Simulation summary

r²SCAN with semicore states gives an O atom (bonded to 2 Ga and 1 Zn at 1.85 to 2.08 Å) in amorphous InGaZnO4 of low density (4.75 g/cm³) (defect-free, quenched sample 6) (remark: such values missed their lab check; a learned potential made the glass) a C_Q(¹⁷O) of 4.87 MHz.